Formula & Symmetry & Case & Functional & Result \\
\hline
TaCo4Cu & F-43m & - & r2SCAN & density of states within about 0.4 eV of the Fermi level 0.935 states/eV per atom; spin polarisation near the Fermi level -51.17 %; largest spin moment on one atom 1.669 μB \\
rock-salt InP & Fm$\bar{3}$m, #225 & - & r2SCAN & density of states within about 0.4 eV of the Fermi level 0.425 states/eV per atom \\
Ga1 Sc3 Zn2 & P$\bar{3}$m1, #164 & substitutional Zr impurity at the Sc site (8-fold site), 1 of 18 replaced & OFR2 & density of states within about 0.4 eV of the Fermi level 0.670 states/eV per atom \\
Au7 Ga4 Y3 & P$\bar{1}$, #2 & neutral Y monovacancy (site 2 of 2), supercell of 28 atoms & PBEsol & density of states within about 0.4 eV of the Fermi level 0.468 states/eV per atom \\
B27 YCu & - & neutral interstitial Cu, supercell of 32 atoms & HSE06 & density of states within about 0.4 eV of the Fermi level 0.567 states/eV per atom \\
Au1 Sr4 Zn3 & Pmm2, #25 & substitutional Ni impurity at the Au site, 1 of 4 replaced & PBEsol & density of states within about 0.4 eV of the Fermi level 0.764 states/eV per atom \\
Au1 Si1 Y1 & P$\bar{6}$m2, #187 & - & HSE12s & density of states within about 0.4 eV of the Fermi level 0.452 states/eV per atom \\
Hf1 S2 Se2 Ta1 & Cm, #8 & substitutional Bi impurity at the Se site (next to 3 Ta), 1 of 12 replaced & optPBE-vdW & density of states within about 0.4 eV of the Fermi level 0.361 states/eV per atom \\